r²SCAN gives LaNb<sub>2</sub>N<sub>4</sub> (Cmcm) an average Bader volume of La of 16.8 Å3, an average Bader volume of Nb of 10.3 Å3 and an average Bader volume of N of 12.5 Å3.
r²SCAN predicts that Ba<sub>2</sub>SmReO<sub>6</sub> (Fm-3m) has an average Bader volume of Ba of 23.3 Å3, an average Bader volume of Sm of 14.5 Å3, an average Bader volume of Re of 10.0 Å3 and an average Bader volume of O of 13.6 Å3.
r²SCAN gives In<sub>11</sub>S<sub>16</sub> (P-4m2) an average Bader volume of In of 16.9 Å3 and an average Bader volume of S of 28.9 Å3.
r²SCAN gives Zr<sub>3</sub>CoAl<sub>3</sub>Ge<sub>2</sub> (P-62m) an average Bader volume of Zr of 15.2 Å3, an average Bader volume of Co of 24.7 Å3, an average Bader volume of Al of 9.8 Å3 and an average Bader volume of Ge of 26.2 Å3.
r²SCAN predicts that Sc<sub>3</sub>C<sub>4</sub> (P4/mnc) has an average Bader volume of Sc of 9.8 Å3 and an average Bader volume of C of 13.8 Å3.
r²SCAN predicts that ZnSc<sub>5</sub>Se<sub>4</sub> (I4/m) has an average Bader volume of Zn of 28.8 Å3, an average Bader volume of Sc of 11.7 Å3 and an average Bader volume of Se of 29.2 Å3.
r²SCAN predicts that Sc6Rh5Al7 (P63/mcm) has an average Bader volume of Sc of 11.5 Å3, an average Bader volume of Rh of 30.6 Å3 and an average Bader volume of Al of 11.0 Å3.
r2SCAN+rVV10 gives C<sub>2</sub>H<sub>2</sub>Cl<sub>2</sub>Cu<sub>2</sub>N<sub>3</sub> (Pnna) an average Bader volume of Cu of 13.1 Å3, an average Bader volume of C of 8.1 Å3, an average Bader volume of N of 11.8 Å3, an average Bader volume of H of 5.5 Å3 and an average Bader volume of Cl of 26.4 Å3.